Q: What does DFT (PBEsol) give for polar o-ZrO₂ with 6.25% of the cations replaced by Ge (biaxially strained (-1%) (001) film, single Zr₃₀Ge₂O₆₄ SQS, coherent polarization reversal, O-crossing path through Pbcm (cation planes traversed)) (remark: not checked against measurements)?
A: The energy barrier for polarization reversal is 136.7 meV per formula unit, the energy difference between the reversed and initial states at fixed dopant positions is 0.4 meV per formula unit and the switched charge density along c divided by two (P_s) is 74.7 μC/cm².

Task: estimate the DFT-LDA result for Lu-substituted wurtzite GaN (8.33% cation-site substitution) (ε = -1% (biaxial), (0001) film, Ga₄₄Lu₄N₄₈ SQS supercell, collective wurtzite-to-wurtzite inversion via the layered-hexagonal geometry) (remark: not checked against measurements).
Answer: energy barrier for polarization reversal 567.9 meV per formula unit, energy difference between the reversed and initial states at fixed dopant positions 0.0 meV per formula unit and switched charge density along c divided by two (P_s) 135.6 μC/cm²

Q: What does DFT (PBEsol) give for polar orthorhombic (Pca21) HfO2 with Ce on 12.5% of the cation sites, with the dopants filling adjacent cation planes in turn, normal to the polar phase's c axis (stress-free, Hf28Ce4O64 cell, uniform polarization reversal through the tetragonal structure) (remark: not checked against measurements)?
A: The energy barrier for polarization reversal is 45.7 meV per formula unit, the energy difference between the reversed and initial states at fixed dopant positions is 0.0 meV per formula unit and the switched charge density along c divided by two (P_s) is 48.5 μC/cm².

Q: What does DFT-LDA give for Ga-substituted wurtzite Al₀.₇₅Sc₀.₂₅N (16.7% cation-site substitution) (ε = +1% (biaxial), (0001) film, Al₂₈Sc₁₂Ga₈N₄₈ SQS supercell, collective wurtzite-to-wurtzite inversion via the layered-hexagonal geometry) (remark: not checked against measurements)?
A: The energy barrier for polarization reversal is 228.9 meV per formula unit and the energy difference between the reversed and initial states at fixed dopant positions is 4.2 meV per formula unit.